| Crystal | Space group | Case | Functional | Remark | Result | expt. |
|---|---|---|---|---|---|---|
| RuPdPtNi | Pmmm | - | SevenNet-0 (machine-learned potential) | - | B0 223 GPa | - |
| Tb2Fe2Zn3Sb | Cmcm | - | PBE | - | volume per atom 19 Å³ per atom | - |
| Ca₂AgGe | Amm2 | - | PBEsol | - | volume per atom 25 Å³ per atom | - |
| TaCo | Pm-3m | - | PW91 | not the ground state | DOS near EF (about ±0.2 eV) 1.029 states/eV per atom; average electron speed at the Fermi level 2.725 10⁵ m/s; spin polarization near EF 3.26 %; highest spin magnetic moment among all atomic sites 1.317 μB | - |
| ordered GeS₀.₅Se₀.₅ | Pmn2₁ | ε_biax = +2.4% in the (010) plane | rev-vdW-DF2 | - | first-shell Se bond distance (max.) 2.604 angstrom; out-of-plane strain ε⊥ for the (010) orientation -1.138 % | - |
| AgGaSeTe | - | sheet | PBE | - | DOS near EF (about ±0.2 eV) 0.819 states/eV per atom | - |
| Ge₂Sb₂SeTe₄ | Cm | ε_biax = -0.8% in the (001) plane | PBEsol | - | total energy per atom referenced to zero strain 1.389 meV per atom; mean in-plane stress σ∥ (positive = tensile) -0.888 GPa | - |
| 3C-SiC | F-43m | +2% biaxial strain in the (001) plane, other dimensions held | HSE06@PBE | - | calculated smallest direct gap 5.679 eV | unstrained SiC (3C, F-43m): smallest direct gap 6.0 eV (298 K) |
| Ti₄VN₅ | R3̄m | - | GFN1-xTB (tight binding) | without LO-TO splitting | highest optical phonon frequency at Γ 465 1/cm | - |
| beta-brass (CuZn) | Pm-3m | - | LDA | - | C44 104.0 GPa; Poisson's ratio (Hill) 0.383 | C44 82.4 GPa (bcc, single crystal, ordered), Poisson's ratio 0.356 (298 K, adiabatic, Hill average of single-crystal elastic constants, ultrasonic) |
| CrC | P6̄m2 | with the lattice vectors of WC | MACE-MPA-0 (machine-learned potential) | - | C44 28.48 GPa; Poisson's ratio (Hill) 0.262; longitudinal wave velocity of the polycrystalline aggregate 6.048 km/s; polycrystalline shear wave velocity 3.437 km/s; Debye temperature derived from elastic moduli 523.9 K | - |
| cubic SnHfO₃ | - | under 3 GPa | PBEsol | - | volume per atom 14 Å³ per atom | - |